Crystal, Symmetry, System, Theory, Remark, Result
LaZnAl, C2/m, "neutral Zn-on-Al antisite, 24-atom cell, from the pure elements", PET-OMAD-S (machine-learned potential), -, formation energy 0.10 eV
HfY₂O₅, "Cmcm, orthorhombic", "(001) surface plane, 10.8 Å thick film", PBEsol, -, surface energy 1.38 J/m2
Ag₂SrTe₂, "I4/mmm, tetragonal", "tellurium-site selenium (Se_Te), 1/18 substitution", HISS+SOC, -, calculated widest gap near the Fermi level 1.523 eV; calculated gap between filled and empty levels 1.523 eV
Al₅Se₈, -, "slab cut parallel to the (001) plane, ~10 Å thick, outermost Se replaced by Te", PBEsol, doubtful, density of states within about 0.2 eV of the Fermi level 0.250 states/eV per atom
AuYO₂, "P6₃/mmc, hexagonal", "yttrium-site lanthanum (La_Y), 1/8 substitution", PBEsol, -, substitution energy 0.53 eV
InSb₂Se, -, "neutral selenium antisite on the indium site (Se_In) in a sheet, 36-atom simulation cell, with respect to the elemental phases", TM, doubtful: it includes the strain energy of another functional's geometry, formation energy 1.70 eV
Pd₅Rh, "P4/mmm, tetragonal", "(101) surface plane, 5.3 Å thick film", SevenNet-l3i5 (machine-learned potential), -, surface energy 1.21 J/m2
Co₂CaBP, "I4mm, tetragonal", "(100) surface plane, 3.6 Å thick film", HSE12s, -, work function 3.15 eV
Cd2Ge, Fm-3m, -, HSE06, -, calculated band gap 0.00 eV
CuYOS, "P4/nmm, tetragonal", -, HSE06, -, hole mass (harmonic mean over directions) 0.767 m_e
ZnAgSc₄, "P4/mmm, tetragonal", "(110) surface plane, 4.6 Å thick film", PBEsol, -, density of states within about 0.2 eV of the Fermi level 1.276 states/eV per atom
MnAlSi, Pnma, "neutral Si-on-Mn antisite, 24-atom cell", revTPSS, "doubtful: the moment doesn't fit the electron count, so bands are partly filled on this k-mesh", net spin moment of the cell 2.5 μB; largest spin moment on one atom 0.864 μB
NbS, "P-3m1, trigonal", "niobium-site zirconium (Zr_Nb), 1/18 substitution", GFN1-xTB (tight binding), -, density of states within about 0.4 eV of the Fermi level 1.707 states/eV per atom
HgCd₂Se₂Te, "P3m1, trigonal", "tellurium-site antimony (Sb_Te), 1/4 substitution", HSE06, -, calculated gap between filled and empty levels 0.000 eV
SnGa₂Y₅, "Fmmm, orthorhombic", "neutral tin-site vacancy (V_Sn), cell size N_atoms = 32", LDA, -, density of states within about 0.4 eV of the Fermi level 1.177 states/eV per atom
Lu₂BaO₄, "Fd-3m, cubic", "lutetium-site hafnium (Hf_Lu), 25% Hf-doped", LDA, -, calculated widest gap near the Fermi level 2.692 eV; calculated gap between filled and empty levels 0.000 eV
SnLiRbCl₆, "P312, trigonal", -, PBEsol, -, mean electron effective mass 0.97 m_e
TlHgCl, "P4/nmm, tetragonal", "(100) surface plane, 8.7 Å thick film", PBEsol, -, calculated band gap 1.25 eV
Al₅ZnSc₆, "Cmmm, orthorhombic", "(010) surface plane, 7.1 Å thick film", r2SCAN, -, work function 4.12 eV
Ta₅C₂N₃, "Cm, monoclinic", -, rev-vdW-DF2, -, density of states within about 0.4 eV of the Fermi level 0.460 states/eV per atom
NbGeAs, "P4/nmm, tetragonal", "(100) surface plane, 5.3 Å thick film", PET-OMat-S (machine-learned potential), -, surface energy 1.50 J/m2
D019 WCo3, P63/mmc, "Al substituting for W, 1 in 6", r2SCAN, -, density of states within about 0.4 eV of the Fermi level 0.703 states/eV per atom; spin polarisation near the Fermi level -26.95 %; net spin moment of the cell 8.744 μB; largest spin moment on one atom 0.699 μB
NiSb₂, "Pa-3, cubic", "(001) surface plane, 9.3 Å thick film", HSE12s, doubtful: it includes the strain energy of another functional's geometry, surface energy 0.53 J/m2
Ni₂Co₃Fe₂, "C2/m, monoclinic", -, HSE06, -, calculated band gap 0.00 eV
NiFe₂As, "I4/mmm, tetragonal", -, PET-OMat-S (machine-learned potential), without LO-TO splitting, highest zone-center phonon frequency 253 cm-1
Ru₂ScGe₂, "I4/mmm, tetragonal", -, vdW-DF-cx, -, bulk modulus 154 GPa
Fe4CoPdNi2, I4mm, -, PET-OMat-S (machine-learned potential), without LO-TO splitting, highest zone-center phonon frequency 268 cm-1
SnCo₂U₂, "P4/mbm, tetragonal", "(100) surface plane, 3.6 Å thick film", PBEsol+SOC, -, net magnetic moment 0.75 μB/atom
ScHf6N8, Fm-3m, -, PBEsol, -, density of states within about 0.4 eV of the Fermi level 0.158 states/eV per atom
rhombohedral BiBaO₃, -, "bismuth-site rhenium (Re_Bi) (site 1 of 2), 1/6 substitution", r2SCAN, -, substitution energy -3.94 eV
GaTi₂N, "P6₃/mmc, hexagonal", -, PBEsol, -, density of states within about 0.4 eV of the Fermi level 0.422 states/eV per atom
Cd₂BaCs₂Te₄, "C2/m, monoclinic", "(010) surface plane, 4.7 Å thick film", r2SCAN, -, electron affinity 2.02 eV